Computed values

We ran r2SCAN on CaAgAu2Ga (#119) and found that its resistivity × MFP, worst axis is 14.1 ×10⁻¹⁶ Ω m².
When Gd2Ni12As7 (#174) is calculated with r2SCAN, the resistivity × MFP, worst axis is 51.0 ×10⁻¹⁶ Ω m² and the transport spin polarization Pt is -4 %.
We ran r2SCAN on SrLaGe3 (Cmcm) and found that its resistivity × MFP, worst axis is 45.4 ×10⁻¹⁶ Ω m².
We ran r2SCAN on Na3Zn2O4 (Pnnm) and found that its resistivity × MFP, worst axis is 455 ×10⁻¹⁶ Ω m² and its transport spin polarization Pt is -50 %.